Na4CdAs2 [R-3m] | PET-OMAD-S+D3(BJ) (machine-learned potential) | lowest zone-center optical phonon frequency (negative if imaginary): 32.04 cm⁻¹
Pb3H4Br2 [P-3m1] | DFT (PBEsol) | lowest zone-center optical phonon frequency (negative if imaginary): -327.9 cm⁻¹
C20H20AsF6O4S12 [P-1], P = 3 GPa | rVV10 | lowest zone-center optical phonon frequency (negative if imaginary): 45.27 cm⁻¹
PdO2F [C2221] | PET-OMat-S (machine-learned potential) | lowest zone-center optical phonon frequency (negative if imaginary): 93.79 cm⁻¹
C10H10Br2N2 [P-1], P = 1 GPa | rVV10 | lowest zone-center optical phonon frequency (negative if imaginary): 19.19 cm⁻¹
C10F4N4S4 [P21/c] | rVV10 | lowest zone-center optical phonon frequency (negative if imaginary): 17.03 cm⁻¹
Ag2ZnSiTe4 [I-4] | r2SCAN meta-GGA | lowest zone-center optical phonon frequency (negative if imaginary): 31.90 cm⁻¹
Ti5AgIn4 [P4/mmm] | PET-OMat-S (machine-learned potential) | lowest zone-center optical phonon frequency (negative if imaginary): 48.53 cm⁻¹
CoNi5 [Cmmm] | EAM (force field) | lowest zone-center optical phonon frequency (negative if imaginary): 185.9 cm⁻¹
Li7Nb12S24 [P-1] | r2SCAN meta-GGA | lowest zone-center optical phonon frequency (negative if imaginary): 39.63 cm⁻¹
La6MoO12 [R-3] | r2SCAN+D3(BJ) | lowest zone-center optical phonon frequency (negative if imaginary): 85.18 cm⁻¹ | average electronic part of the relative permittivity: 4.595 | directionally averaged long-wavelength refractive index: 2.143 | birefringence n_∥ − n_⊥ relative to the optic axis: -0.071
Ti2GeN [R-3m] | PET-MAD-S 1.6 (machine-learned potential) | lowest zone-center optical phonon frequency (negative if imaginary): 131.1 cm⁻¹
Sr3Fe2O4Br2 [I4/mmm] | DFT (PBEsol) | lowest zone-center optical phonon frequency (negative if imaginary): 55.27 cm⁻¹
AcFeO6Br [P312] | SevenNet-0 (machine-learned potential) | lowest zone-center optical phonon frequency (negative if imaginary): 90.16 cm⁻¹
Hf3Pb [Cmcm] | SevenNet-0 (machine-learned potential) (remark: doubtful) | lowest zone-center optical phonon frequency (negative if imaginary): 41.93 cm⁻¹
LaCsSe2 [R-3m] | PET-OMat-S (machine-learned potential) | lowest zone-center optical phonon frequency (negative if imaginary): 49.71 cm⁻¹
BeZnTe2 [P-4m2], under biaxial strain of -1.5% in the (001) plane | DFT (PBEsol) | lowest zone-center optical phonon frequency (negative if imaginary): 72.68 cm⁻¹ | average electronic part of the relative permittivity: 8.260 | directionally averaged long-wavelength refractive index: 2.874
V8Ru3Pd [P4/mmm] | r2SCAN meta-GGA (remark: doubtful) | lowest zone-center optical phonon frequency (negative if imaginary): 62.19 cm⁻¹
B2Al10AsP7Sb4 [Cm] | SevenNet-0 (machine-learned potential) | lowest zone-center optical phonon frequency (negative if imaginary): 32.66 cm⁻¹
NaCdBr3 [R-3] | MACE-MPA-0 (machine-learned potential) | lowest zone-center optical phonon frequency (negative if imaginary): 42.07 cm⁻¹
Ni4InSn2Sb [I4/mmm] | DFT (PBEsol) | lowest zone-center optical phonon frequency (negative if imaginary): -127.5 cm⁻¹
Fe6TlGe [P4/mmm] | PET-OMat-S (machine-learned potential) | lowest zone-center optical phonon frequency (negative if imaginary): 89.36 cm⁻¹
RhPdAs [P4/nmm] | SevenNet-l3i5 (machine-learned potential) | lowest zone-center optical phonon frequency (negative if imaginary): 39.83 cm⁻¹
Mg2PbZn2Te5 [R3m] | PET-MAD-S 1.6 (machine-learned potential) | lowest zone-center optical phonon frequency (negative if imaginary): -37.36 cm⁻¹